DFT results

rev-vdW-DF2 run on Hf3SSe2Te3 (R3), sheet, 1 layer finished: E_vac − EF = 4.88 eV
optB88-vdW run on Ti2W (I4/mmm, no. 139), (110) surface, 11.3 Å thick finished: E_vac − EF = 4.71 eV